Simulation summary

formula  system  method  remark  Ea from the adsorbed reactant [eV]
reaction Ru(dmbd)(CO)3* → Ru(CO)3* + dmbd* on Ru(0001) precovered with 7.5 O per nm²  1.59 nm² cell, dmbd: 2,3-dimethylbutadiene  RPBE//rev-vdW-DF2  an adsorbed state may be short-lived; a lower path may have been missed; only an estimate, as no saddle converged; the reactant is unbound in this method, so this means little  0.57